formula	symmetry	case	method	remark	¹⁷O CQ [MHz]
monoclinic ZrO2	P21/c	Ti on Zr's site, charge -1, spin 1/2, about C1 symmetry, nucleus: O with 3 Zr at 2.13 to 2.23 Å and 1 Ti at 2.18 Å, 2.18 Å from the atom with the most spin	r²SCAN on HSE06 geometries	the sign means little, as η is near 1	-0.77